DFT results

Crystal & Space group & Functional & Formation energy per atom [eV/atom] & observed \\
\hline
Ti2V2C3 & C2/c, No. 15 & r2SCAN meta-GGA & -0.8 & - \\
chalcopyrite ZnSnAs2 & I-42d, No. 122 & HSE06+D3 & -0.2 & formation enthalpy = -58.6 kJ/mol, or -0.152 eV/atom \\